Computed values

formula, case, theory, remark, result
hydroxylated monoclinic ZrO2 (-111) surface with a bridging OH density of 4.5 nm⁻², "MoO2Cl2 adsorbed on a full inhibitor layer of trimethoxy(propyl)silane (bound by Si(nPr)(OMe)3 + H* → SiC5H13O2* + CH4O; 2.3 per nm²), less one molecule per cell,, at a gas pressure of 10 Pa, in a 1.33 nm² simulation cell", transition-state theory on HSE06-D3(BJ)//r²SCAN+rVV10, not checked against measurements; with estimated vibrations, "log10(θ) at adsorption-desorption equilibrium for the intact molecule, 400 °C, reactions ignored 0.0"
adsorbate-free (111) surface of CoSi2 with Si/Co/Si as its top three atomic layers, "surface Si atom (bonded to 3 Co and 3 Si, and to S of the adsorbate; level with the adsorbate-free surface's top heavy atom) beside reacted SF4 (split into FS (on Co and Si) and 3 × F (on Si)), areal coverage of 0.91 per square nanometer", RPBE ΔSCF on r²SCAN+rVV10 geometries, "its lab check passed, but had no case like this; other products may be lower", silicon 2p3/2 electron binding energy below the Fermi level after calibration against a single experimental peak 99.45 eV; ΔBE(Si 2p3/2) vs. the substrate peak -0.05 eV
gas-phase reaction V(NHMe)4 → VH(NHMe)3 + HN=CH2, -, transition-state theory on ωB97M-V//PBE0-D3(BJ), not checked against measurements; the saddle lies below the separated products, log10 of the high-pressure-limit unimolecular rate constant k∞ in s⁻¹ at 200 °C -6.9; log10 of the high-pressure-limit unimolecular rate constant k∞ in s⁻¹ at 300 °C -3.3; log10 of the high-pressure-limit unimolecular rate constant k∞ in s⁻¹ at 400 °C -0.8
O at a Σ = 11 (113)[1-10] symmetric tilt GB in body-centred cubic Mo, solute coverage of one atom per 0.99 nm², r²SCAN, not checked against measurements, "free surface segregation energy of an interstitial solute relative to bulk Mo, solute left in place on cleaving (< 0 when bound) -3.95 eV"